crystal	system	method	remark	result
Zr substituting for Al at the Σ3 (111)[1-10] symmetric tilt grain boundary in CsCl-type RhAl	one solute atom per 0.61 nm²	r2SCAN	not checked against measurements; the fracture surfaces are metastable	Rice-Wang change in the work of separation per solute atom (negative if embrittling) (solute at its most stable site on either fracture surface) -0.87 eV; change in the work of separation per area (solute at its most stable site on either fracture surface) -0.23 J/m²; free-surface segregation energy from a substitutional site in bulk RhAl (negative if bound) (solute at its most stable site on either fracture surface) -1.17 eV
Cu at the coincidence interface of Ir(111) with bcc Ta(110)	one solute atom per 0.77 nm², matched at 6:5 surface cells, rotated by 19.5°, Ta strained by 0.8% and -1.3%	RPBE	the same calculation in r2SCAN missed its lab check; an idealized interface, with no sites tried inside the Ta; the conductor would break within itself first	Rice-Wang change in the work of separation per solute atom (negative if embrittling) (solute on the Ir fracture surface) -0.21 eV
Cu on the Si site at the (111) twin boundary in MnP-type NiSi	one impurity atom per 1.14 nm²	PBEsol	not checked against measurements; the cut leaves faces that lie above the crystal's plain ones	Rice-Wang change in the work of separation per solute atom (negative if embrittling) (solute left where the cleavage finds it) -0.07 eV
Pt at the Σ5 (310)[001] symmetric tilt grain boundary in fcc Cu	one solute atom per 0.81 nm²	PBEsol	only its sign in r2SCAN was checked against measurements	Rice-Wang change in the work of separation per solute atom (negative if embrittling) (solute at its most stable site on either fracture surface) 0.31 eV
interstitial fluorine (F) at the coincident interface between Ru(0001) and B20 CoSi(001)	1 solute per 0.96 nm², 5:15 surface unit cell match, twist angle 11.6°, Ru strain 2.5% and -1.4%	r2SCAN	this method missed its lab check; an idealized interface, with no sites tried inside the Ru; r2SCAN probably overstates its magnetism; may not be fully relaxed; the host has moments that may be an artifact; the interface was relaxed in a higher electronic state; the conductor would break within itself first	Rice-Wang change in the work of separation per solute atom (negative if embrittling) (solute on the CoSi fracture surface) -3.67 eV; change in the work of separation per area (solute on the CoSi fracture surface) -0.61 J/m²
Ti solute at the CSL-matched Cu(111)‖Mo(110) interface	1 solute per 1.11 nm², 10:8 surface unit cell match, twist angle 5.3°, Mo strain 0.3% and -1.7%	r2SCAN	this method missed its lab check; an idealized interface, with no sites tried inside the Mo; the conductor would break within itself first	Rice-Wang change in the work of separation per solute atom (negative if embrittling) (solute on the Cu fracture surface) 0.46 eV; change in the work of separation per area (solute on the Cu fracture surface) 0.07 J/m²
nickel at the coincidence-lattice interface between Mo(110) and bcc Ta(110)	1 solute per 0.63 nm², 9:8 surface unit cell match, twist angle 19.5°, Ta strain 1.1% and 1.1%	PBEsol	the same calculation in r2SCAN missed its lab check; an idealized interface, with no sites tried inside the Ta; an atom of the conductor has entered the other material	Rice-Wang change in the work of separation per solute atom (negative if embrittling) (solute on the Ta fracture surface) -0.87 eV
Al-terminated θ-CuAl2(001)/O-terminated α-quartz SiO2(0001) coincidence interface with Ru on the Al site	1 solute per 1.08 nm², 3:5 surface unit cell match, twist angle 15°, SiO2 strain 3.5% and -0.4%	RPBE	the same calculation in r2SCAN missed its lab check; an idealized interface, with no sites tried inside the SiO2; the partner has distorted; a lower, rearranged form isn't counted; may depend strongly on the coverage; the conductor would break within itself first; the fracture surfaces are metastable; the bare oxygen-rich face may have a lower form	Rice-Wang change in the work of separation per solute atom (negative if embrittling) (solute on the CuAl2 fracture surface) 0.38 eV